Calculated properties

| compound | symmetry | system | functional | remark | result |
|---|---|---|---|---|---|
| Ti2VS4Te2 | P3m1, trigonal | on the lattice of W2VS4Te2 | optPBE-vdW | - | magnetic moment 0.11 μ_B/atom |
| Hf2NbSe3Te3 | P3m1, trigonal | - | rev-vdW-DF2 | - | formation enthalpy -0.91 eV atom⁻¹ |
| Ba4RhP | C2/m, monoclinic | - | DFT-PBEsol | - | volume 45.3 Å3/atom |
| CaNbB4 | P6/mmm, hexagonal | - | TM | - | volume 10.3 Å3/atom |
| Y3AgO | P4/mbm, tetragonal | - | DFT-PBEsol | - | c33 140.2 GPa; c44 46.43 GPa; Hill-averaged Poisson ratio 0.276; polycrystalline longitudinal sound velocity 4.891 km/s; isotropic aggregate V_S 2.721 km/s; θ_D from the mean sound velocity 329.2 K |
| Cr3Co7 | C2/m, monoclinic | on the lattice of Cr3Ir7 | DFT-HSE06 | - | magnetic moment 2.50 μ_B/atom |
| FeCoPtAu5 | Pmm2, orthorhombic | - | EAM (force field) | - | volume 15.2 Å3/atom |
| ordered ZnSn0.5Ge0.5N2 | Pmn21, orthorhombic | +2.25% biaxial strain in the (010) plane | DFT-HSE06 | - | maximum distance from Zn to its first-shell neighbors 2.102 Å; lattice strain Δd/d_0 of the (010) planes -1.526 % |
| NaCu2SbS4 | I-42m | - | N12 | - | formation enthalpy -0.35 eV atom⁻¹ |
| Mg2PbCl6 | P-31m, trigonal | +3% biaxial strain in the (0001) plane | DFT-HSE06 | doubtful | m_h* (harmonic average over directions) 0.934 m0 |
| Ti5WPt4 | P4/mmm, tetragonal | - | DFT-r2SCAN | doubtful: it includes the strain energy of another functional's geometry | formation enthalpy -0.75 eV atom⁻¹ |
| La2Si2O7 | C2/m | - | MVS | - | average electron effective mass 0.71 m0 |
| SrCuCrS3 | P21/m, monoclinic | spins up-down-up-down | DFT-HSE06 | doubtful: the k-mesh, or the interpolation on it, may be too coarse | ΔE relative to the FM-initialised state 25.34 meV per Cr atom |
| Cs3SO4F | I4/mcm, tetragonal | - | DFT-r2SCAN | - | density 4.455 g/cm^3; mean NN distance 2.127 Å; a 8.021 Å; lattice constant c 11.91 Å; average S-site bond length (4 nearest neighbors) 1.485 Å |
| SrRh2O6 | P-31m | - | DFT-HSE06 | - | mean density of states in a window of roughly ±0.2 eV centred on E_F 0.319 states/eV per atom; spin polarization ratio near the Fermi energy -100 %; largest local spin magnetic moment μ_spin 0.886 Bohr magnetons |
| Co5Ir | P4/mmm | - | DFT-PBEsol | - | magnetic moment 1.28 μ_B/atom |
| CeNi2In | Fm-3m, cubic | on the lattice of CeAu2In | DFT-PBEsol | - | magnetic moment 0.00 μ_B/atom |
| CdAl8 | I4/mmm, tetragonal | - | SG4 | doubtful | mean density of states in a window of roughly ±0.2 eV centred on E_F 0.335 states/eV per atom |
| NaAgZnSnS4 | I-4, tetragonal | +1% biaxial strain in the (100) plane | DD-r2SCANH | - | calculated direct gap E_g,dir 2.396 eV |
| CaCrRh2 | P4/mmm, tetragonal | at 9 GPa | OFR2 | - | volume 15.1 Å3/atom |
| CsY2TlTe4 | P-6m2, hexagonal | -1.2% biaxial strain in the (0001) plane | DFT-r2SCAN | - | calculated direct gap E_g,dir 2.193 eV |
| Rb3BiAs6Se12 | P-3, trigonal | - | PET-OMat-S (machine-learned potential) | - | Hill shear modulus 7.21 GPa; Hill-averaged Young's modulus 17.77 GPa; c11 26.38 GPa; c12 4.72 GPa; c13 5.89 GPa; c33 16.05 GPa |
| Rh3Zn | Imm2, orthorhombic | -1.5% biaxial strain in the (100) plane | DFT-r2SCAN | - | mean density of states in a window of roughly ±0.2 eV centred on E_F 0.651 states/eV per atom; average Fermi velocity 4.479 10⁵ m/s; average in-plane stress (tensile positive) -6.857 GPa |
| Sr2Os4GeP3 | Amm2 | - | DFT-HSE06 | - | mean density of states in a window of roughly ±0.2 eV centred on E_F 0.263 states/eV per atom |